hafnium oxide (HfO2) (Pca21), fluorine–titanium defect pair (F_O–Ti_Hf) | r2SCAN | association energy (F_O^{•} + Ti_Hf^{•} -> (F_O-Ti_Hf)^{••}, positive if bound) 0.13 eV | association energy (F_O^{•} + Ti_Hf^{×} -> (F_O-Ti_Hf)^{•}, positive if bound) 0.17 eV | association energy (F_O^{•} + Ti_Hf′ -> (F_O-Ti_Hf)^{×}, positive if bound) 0.52 eV | association energy (F_O^{•} + Ti_Hf′′ -> (F_O-Ti_Hf)′, positive if bound) 0.81 eV